Calculated properties

At the PBEsol on HSE06 geometries level, silver replacing hafnium in monoclinic hafnium dioxide (charge +2, spin 1/2, about C1 symmetry, nucleus: O with 3 Hf at 2.06 to 2.11 Å, 2.61 Å from the atom with the most spin) shows an isotropic ¹⁷O hyperfine coupling a of -9.39 MHz, an axial ¹⁷O hyperfine coupling b (A∥ = a + 2b) of -20.9 MHz, a quadrupole coupling eQVzz/h of ¹⁷O of -1.51 MHz and a net spin on the atom (in its Voronoi cell) of 0.135 electrons.